Calculated properties

[v2-sregTM] La4Ir2Rh in C2/m, (001) surface plane, 12.6 Å thin film: average DOS within approximately ±0.2 eV of the Fermi level = 0.632 states/eV per atom
[vdW-DF-cx] PdTe in R3m, (11-20) surface, 11.0 Å film: WF = 4.86 eV